Formula	Symmetry	Functional	R at λ = 450 nm [%]	R at λ = 550 nm [%]	R at λ = 633 nm [%]	R at λ = 650 nm [%]
Nb₃Sb₂S₆	P6₃/mcm, hexagonal	r²SCAN	38	38	41	41
SrMgCu₄	F-43m, cubic	r²SCAN	51	65	70	71
BaSr₂Au₉	R-3m, rhombohedral	r²SCAN	47	60	71	72
Y₃CSb	Cmmm, orthorhombic	r²SCAN	36	36	37	37
ScRhPdGa	I-4m2	r²SCAN	44	48	55	55
Rh₄Zn₃In	R-3m, rhombohedral	r²SCAN	52	53	49	49
Sc₂Au	P-62m, hexagonal	r²SCAN	44	39	50	53
Nb₃Ru₂Ir	Cmmm, orthorhombic	r²SCAN	60	63	61	60
Gd₄BC₂Br₃	P2₁/m, monoclinic	r²SCAN	23	24	25	25
NiIr₃	R-3m, rhombohedral	r²SCAN	71	74	76	76
CaPt₃Ge	P4mm, tetragonal	r²SCAN	58	58	65	66
Sc₄ZrCo₅	P4/mmm, tetragonal	r²SCAN	51	47	44	44
Zr₃Zn₄Al₂	C2/m, monoclinic	r²SCAN	41	47	50	50
Ca₃Pt	Cmcm, orthorhombic	r²SCAN+rVV10	49	62	65	66
Sc₃Cu₄Si₂	P-62m, hexagonal	r²SCAN	52	51	50	50
Sc₄Ru₃Ag	R-3m, rhombohedral	r²SCAN	40	45	47	49
ScCoGa4	Cmcm	r²SCAN	60	58	58	58
FeRuAl₂	P4/mmm, tetragonal	r²SCAN	48	56	61	61
1H-CaAlSi	-	r²SCAN	42	42	32	30
BaRhZn₂Ge	P4/mmm, tetragonal	r²SCAN	47	43	42	42
Tb3Pt2Ga9	Immm	r²SCAN	56	55	57	57
Zr₂CoZn	P4/mmm, tetragonal	r²SCAN	46	51	54	53
YScMgAl	F-43m, cubic	r²SCAN	54	55	59	59
ZrCo₂Pt	P4/mmm, tetragonal	r²SCAN	57	61	60	59